When Pb on the Sc site (Pb$_\text{Sc}$) (site 1 of 2) in InSc$_{3}$O$_{6}$ in #148 (1 in 12) is calculated with PBEsol, the substitution energy E$_{sub}$ is 7.78 eV.
We ran r²SCAN+D4+SOC on Te on the S site (Te$_\text{S}$) (site 3 of 3) in enargite-type Cu$_{3}$SbS$_{4}$ (1 in 16) (remark: doubtful: it includes the strain energy of another functional's geometry) and found that its substitution energy E$_{sub}$ is 0.93 eV.
We ran AM05 on Pb substituting for Si (site 2 of 3) in breyite (CaSiO3) in P-1 (1 in 6) (remark: doubtful: it includes the strain energy of another functional's geometry) and found that its substitution energy E$_{sub}$ is 7.49 eV.
We ran HSE06 on S on the Cl site (S$_\text{Cl}$) in Bi$_{2}$AgSe$_{3}$Cl in #11 (1 in 4) (remark: doubtful: it includes the strain energy of another functional's geometry) and found that its substitution energy E$_{sub}$ is 2.28 eV.